| compound | symmetry | method | real part of the dielectric function at 633 nm | imaginary part of the dielectric function at 633 nm |
|---|---|---|---|---|
| MgHf₄SnC₂ | P6̄m2, #187 | DFT-r2SCAN | -4.7 | 18 |
| Zr₄Sb₃ | I4̄3d, #220 | DFT-r2SCAN | -0.87 | 14 |